DFT results

An O atom (bonded to 2 Ga and 1 Zn; 3.16 Å from the defect) at an O vacancy (charge +2; the missing O was bonded to 2 Ga and 1 Zn; nearest metals Ga at 2.3 Å, Zn at 2.7 Å, Ga at 3.2 Å, Ga at 3.4 Å and Zn at 3.5 Å) in amorphous In-Ga-Zn oxide (In:Ga:Zn = 1:3:2) was studied in HSE06 on r2SCAN geometries (remark: such values missed their lab check; a learned potential made the glass), where its nuclear quadrupole coupling constant C_Q of ¹⁷O equals 5.51 MHz.
An O atom (bonded to 2 In and 1 Ga; 3.73 Å from the defect) at an O vacancy holding one H (charge -1; as H on metal; the missing O was bonded to 3 In; nearest metals In at 1.4 Å, In at 2.1 Å, In at 2.3 Å, Zn at 2.9 Å and Zn at 3.3 Å) in non-crystalline In–Ga–Zn oxide with [In]:[Ga]:[Zn] = 4:2:3 was studied in LAK on r2SCAN geometries (remark: such values missed their lab check; a learned potential made the glass; it may ionize in a larger cell; metals trap two of the electrons, and in HSE06 such forms are almost never as stable as charge +1), where its nuclear quadrupole coupling constant C_Q of ¹⁷O equals 4.51 MHz.
An O atom (bonded to 2 In and 1 Ga; 3.65 Å from the defect) at an O vacancy (charge 0; the missing O was bonded to 1 In and 3 Zn; nearest metals Zn at 1.8 Å, In at 1.9 Å, Zn at 2.3 Å and Zn at 2.7 Å) in amorphous InGaZnO4 of low density (5.24 g/cm³) was studied in r²SCAN (remark: such values missed their lab check; a learned potential made the glass), where its nuclear quadrupole coupling constant C_Q of ¹⁷O equals 5.22 MHz and its η (EFG) equals 0.13.
Within LAK on r2SCAN geometries, an O atom (bonded to 1 Ga and 2 Zn; 3.01 Å from the defect) at an O vacancy holding one H (charge +1; as H on metal; the missing O was bonded to 2 Ga and 1 Zn; nearest metals Ga at 1.8 Å, Zn at 2.3 Å, Ga at 2.3 Å, Zn at 3.1 Å and Ga at 3.1 Å) in amorphous In-Ga-Zn oxide (In:Ga:Zn = 1:3:6) (remark: such values missed their lab check; a learned potential made the glass) is found to have a nuclear quadrupole coupling constant C_Q of ¹⁷O of 4.64 MHz.
An O atom (bonded to 2 In and 1 Zn; 3.26 Å from the defect) at interstitial H (charge -1; as a hydroxyl; nearest metals In at 2.5 Å, In at 2.6 Å, Zn at 2.6 Å, Zn at 2.8 Å and In at 2.9 Å) in amorphous In-Ga-Zn oxide (In:Ga:Zn = 1:1:2) was studied in HSE06 on r2SCAN geometries (remark: such values missed their lab check; a learned potential made the glass; metals trap two of the electrons, and in HSE06 such forms are almost never as stable as charge +1), where its nuclear quadrupole coupling constant C_Q of ¹⁷O equals 6.73 MHz.
Within HSE06 on r2SCAN geometries, an O atom (bonded to 4 Zn at 1.93 to 2.01 Å) in amorphous indium zinc oxide with an atomic In:Zn ratio of 1:5 (quenched sample no. 1, free of defects) (remark: such values missed their lab check; a learned potential made the glass) is found to have a nuclear quadrupole coupling constant C_Q of ¹⁷O of -1.66 MHz.
Within HSE06 on r2SCAN geometries, an O atom (bonded to 1 In, 1 Ga and 2 Zn at 1.91 to 2.15 Å) in non-crystalline In–Ga–Zn oxide with [In]:[Ga]:[Zn] = 2:2:1 (quenched sample no. 8, free of defects) (remark: such values missed their lab check; a learned potential made the glass) is found to have a nuclear quadrupole coupling constant C_Q of ¹⁷O of -3.62 MHz.
Within HSE06 on r2SCAN geometries, an O atom (of a hydroxyl; neighbours Ga at 1.85 Å (which has 4 O), In at 2.10 Å (5 O); H at 0.997 Å; 1.0 Å from the defect) at interstitial H (charge -1; as a hydroxyl; nearest metals Ga at 2.5 Å, In at 2.7 Å, In at 3.0 Å, In at 3.0 Å and In at 3.3 Å) in non-crystalline In–Ga–Zn oxide with [In]:[Ga]:[Zn] = 3:1:1 (remark: such values missed their lab check; a learned potential made the glass; it may ionize in a larger cell; metals trap two of the electrons, and in HSE06 such forms are almost never as stable as charge +1; includes a lasting rearrangement of the glass) is found to have a nuclear quadrupole coupling constant C_Q of ¹⁷O of 7.64 MHz and a η (EFG) of 0.46.